DFT results

gaseous W(CO)4(NH3)⁻, doublet, anion of: amminetetracarbonyltungsten; ωB97X-D3(BJ); maximum C–W–N valence angle: 175 °
gaseous W(CO)3(NH3)⁻, doublet, anion of: amminetricarbonyltungsten; ωB97X-D3(BJ); maximum C–W–N valence angle: 172 °